With PBEsol, we obtain for a Cl_{S} center (5-fold site) in Cu1 Rb1 S3 U1 (Cmcm, No. 63) (substitution level 1/18) a density of states within about 0.4 eV of the Fermi level of 0.990 states/eV per atom, a spin polarisation near the Fermi level of 97.47 %, a net spin moment of the cell of 13 μB and a largest spin moment on one atom of 1.954 μB.

Calculations on Al1 In1 N2 (Pmn21, No. 31) with r2SCAN yield a lattice constant a of 3.290 Å, a lattice constant b of 11.57 Å and a lattice constant c of 5.369 Å.

With PBEsol, we obtain for Ga1 O1 Zr6 (R-3, No. 148) a volume of 19.0 Å³/atom.

With rSCAN, we obtain for H6 Li1 Mn1 Tl2 (P-3m1, No. 164) a net moment of 0.20 μB/atom.

Calculations on Se substituting for P (site 1 of 3) in Zr2Co12P7 (P-6) (1 in 14) with PBEsol yield a lattice constant a of 8.866 Å, a lattice constant c of 3.494 Å, a mean distance from the doped site to its 3 nearest neighbours of 2.190 Å and a change in volume per atom of 1.134 %.

With PBEsol, we obtain for La2 Na1 Nb1 O6 (R3, No. 146) a theoretical widest gap near the Fermi level of 3.708 eV and a theoretical gap between filled and empty levels of 3.708 eV.

With PBEsol+D3(BJ), we obtain for As2 O2 S1 (C2, No. 5) (remark: doubtful: it includes the strain energy of another functional's geometry) an energy of formation of -0.77 eV/atom.

With PBEsol, we obtain for P substituting for S (next to 6 Hf) in HfZrCS (P-6m2) (1 in 8) a density of states within about 0.4 eV of the Fermi level of 0.192 states/eV per atom.

Calculations on F4 Fe1 Mg1 (C2/c, No. 15) with r2SCAN+rVV10 (remark: doubtful) yield a mean electron mass of 5.88 m_e.

With r2SCAN-L, we obtain for Ag2 Al1 La8(110) (C2/m, No. 12) (4.9 Å thick layer) a density of states within about 0.2 eV of the Fermi level of 1.778 states/eV per atom.

Calculations on a V_{Ag}⁰ center (site 1 of 2) in Ag2 Cs2 S3 Se1 Zr1 (P1, No. 1) (36-atom supercell, referenced to the pure elements) with MACE-MPA-0 (machine-learned potential) yield a defect formation energy of 0.61 eV.

Calculations on an As_{S} center in 2H-NbS2 (substitution level 1/16) with HSE06+D3(BJ) (remark: doubtful: the cells may differ in a second way, such as a distortion that only some of them made, so their differences needn't come from the stated change) yield a density of states within about 0.4 eV of the Fermi level of 0.446 states/eV per atom.

Calculations on a Si_{i}⁰ center in La1 O8 Si2 Ta1 (I-4, No. 82) (24 atoms/cell) with HSE06 (remark: doubtful) yield a theoretical widest gap near the Fermi level of 2.051 eV.

Calculations on a Si_{C} center (site 3 of 3) in C5 Y4 (Pbam, No. 55) (substitution level 1/20) with HSE06 yield a density of states within about 0.4 eV of the Fermi level of 0.237 states/eV per atom.

Calculations on Li2AlGaTeSe3 (P1) with MS1 yield a mean electron mass of 0.36 m_e.

With PBEsol, we obtain for a thin (001)-oriented layer of Co2 Ni1 (~10 Å thick ({100} of the parent cubic lattice), outermost Co replaced by Rh) a theoretical band gap of 0.00 eV.

With HSE06, we obtain for Al1 Se2 Y3(001) (Immm, No. 71) (19.0 Å thick layer) (remark: doubtful: it includes the strain energy of another functional's geometry) a surface energy of 1.01 J/m2.

With HSE03, we obtain for a thin (001)-oriented layer of Au1 Cu8 Ni2 (around 11 Å in thickness, indices relative to the ordered structure's axes, outermost Cu exchanged for Li) a work function of 3.15 eV.

With rVV10, we obtain for an ultrathin sheet of Cd1 Cl6 V2 (C2/m, No. 12) (2L) (remark: not the ground state) an ionization energy of 4.95 eV.

With mBEEF, we obtain for Br6 Pt1 Ra1 (R-3m, No. 166) an energy of formation of -1.21 eV/atom.

With TM, we obtain for the (100) surface of Cs2SnCl2I2 (I4/mmm) (13.8 Å film) an electron affinity of 2.76 eV.

With PBEsol, we obtain for a V_{O}⁰ center (4-fold site) in perovskite CaFeO3 (Pnma, No. 62) (40 atoms/cell) a density of states within about 0.4 eV of the Fermi level of 0.380 states/eV per atom, a spin polarisation near the Fermi level of -38.73 %, a net spin moment of the cell of 25.3 μB and a largest spin moment on one atom of 2.751 μB.

With MACE-MPA-0 (machine-learned potential), we obtain for S2 Se2 Sn1 Zr1 (C2/m, No. 12) (remark: doubtful: it includes the strain energy of another functional's geometry) an energy of formation of -0.87 eV/atom.

Calculations on a Co_{Fe} center in Cu1 Fe1 I4 (C2, No. 5) (substitution level 1/6) with r2SCAN yield a net spin moment of the cell of 1 μB and a largest spin moment on one atom of 3.712 μB.